Calculated properties

Formula & Space group & Case & Method & Remark & Result & experimental value \\
\hline
titanium cadmium nitride (Ti$_{4}$Cd$_{2}$N) & Fd$\bar{3}$m, No. 227 & (211) facet & r2SCAN & - & surface formation energy 1.26 J m-2 & - \\
barium indium nitride (Ba$_{3}$InN) & C2/m, No. 12 & (310) facet & r2SCAN & - & electron work function 2.65 eV & - \\
Ba2Cu(AsO4)2 & C2/m & - & HSE06 & - & mean atomic volume 17.4 Å^3/atom & - \\
magnesium gallium aluminum oxide (MgGaAlO$_{4}$) & Imma, No. 74 & (001) facet & r2SCAN & - & IP 8.38 eV & - \\
(010)-oriented orthorhombic CaTiO$_{3}$ surface & Pnma, No. 62 & against: Si & r2SCAN+rVV10 & from the mean of two faces 2.5 eV apart & E$_{vac}$ − E$_{VBM}$ (semilocal DFT) 5.74 eV; electron affinity E$_{ea}$ calculated with a semilocal XC functional 2.91 eV & - \\
ferroelectric LiNbO3 & R3c & - & r2SCAN & - & r2SCAN full-QHA average linear CTE at 300 K 14.0 ppm/K; fraction of the positive contribution to thermal expansion canceled by modes with negative Grüneisen parameters at 300 K (r2SCAN) 0.00 %; lowest principal thermal expansivity at 300 K from r²SCAN 6.0 ppm/K; highest linear thermal expansivity over all directions at 300 K from r2SCAN 16.5 ppm/K & linear thermal expansion coefficient 11.1 10⁻⁶/K (polycrystal, 293 K) \\
Y4GeS3 & R-3m & (01-15) surface & r2SCAN & - & electron work function 3.22 eV & - \\
calcium copper vanadium oxide (Ca$_{7}$CuV$_{8}$O$_{16}$) & C2, No. 5 & - & HSE06 & - & calculated density 4.61 g/cm3; energy relative to competing phases 89 meV/atom & - \\
Cu$_{2}$BeSiSe$_{4}$ & I$\bar{4}$2m, No. 121 & - & r2SCAN & - & r2SCAN high-frequency relative permittivity 7.90 & - \\
layered perovskite Sr$_{2}$MoO$_{4}$ & I4/mmm, No. 139 & - & r2SCAN & - & mean atomic volume 14.2 Å^3/atom & - \\
cesium copper bromide (Cs$_{3}$Cu$_{2}$Br$_{6}$) & I4/mmm, No. 139 & - & r2SCAN & - & bulk modulus B$_{0}$ 20 GPa & - \\
zinc tungsten nitride (Zn$_{3}$WN$_{4}$) & Pmn2$_{1}$, No. 31 & - & LDA & - & calculated density 7.75 g/cm3; energy relative to competing phases -123 meV/atom & - \\
titanium niobium oxide (TiNb$_{3}$O$_{6}$) & R$\bar{3}$, No. 148 & - & r2SCAN & - & bulk modulus B$_{0}$ 164 GPa & - \\
palladium silver sulfide (PdAg$_{2}$S) & Cmcm, No. 63 & (110) facet & RPBE & - & surface formation energy 0.27 J m-2 & - \\
Pr-Nb-Ir compound PrNb$_{2}$Ir$_{2}$ & I4/mmm, No. 139 & (104) facet & PBEsol & - & surface formation energy 1.96 J m-2 & - \\
nickel vanadium oxide (NiVO$_{4}$) & C2/m, No. 12 & $\mathrm{Vac_{O}}^{0}$ & r2SCAN & - & ΔM$_{tot}$ per vacancy 2 Bohr magnetons & - \\